Simulation summary

With MACE-MPA-0 (machine-learned potential), we obtain for ordered Si0.25Ge0.75 (P3m1) (-1.5% biaxial strain in the (0001) plane) an average volume per atom of 22 Å3/atom.
With PET-MAD-S 1.6 (machine-learned potential), we obtain for WSe3 (Pm-3m) an average volume per atom of 29 Å3/atom.
Calculations on SnSi5 (P21/m) (-1% biaxial strain in the (001) plane) with HSE03 yield a calculated minimum direct energy gap of 0.602 eV.
With Stillinger-Weber (force field), we obtain for Zn5CdS5Se (P3m1) (-0.8% biaxial strain in the (10-10) plane) an average volume per atom of 21 Å3/atom.
With PBE0@PBE, we obtain for a 2D sheet of BiSbSeTe2 (+3% biaxial strain in its plane) (remark: doubtful) an electron affinity (EA) of 4.5 eV.
Calculations on LuF3 (P-3m1) (at 8 GPa) with DFT-PBEsol (remark: doubtful) yield a lattice parameter a of 3.705 Å, a c of 4.135 Å, a mean nearest-neighbour (NN) spacing of 2.136 Å, a minimum first-shell coordination distance d_min of Lu of 2.068 Å and a maximum first-shell Lu–neighbour separation r_max of 2.204 Å.
With DFT-PBE, we obtain for CdCo2Dy2 (Pbam) an average volume per atom of 20 Å3/atom.
Calculations on ordered Hf0.5Zr0.5O2 (Cmmm) (+2% uniaxial strain along [100]) with DFT-PBEsol yield a maximum first-shell Hf–neighbour separation r_max of 2.111 Å and a mean ε_trans of -0.262 %.